DFT results

ScInN2 (R-3m); DFT-PBE; effective mass of electrons: 0.41 m_e
InB3N4 (Imm2), external pressure of 3 GPa; rev-vdW-DF2 (remark: doubtful); effective mass of electrons: 0.86 m_e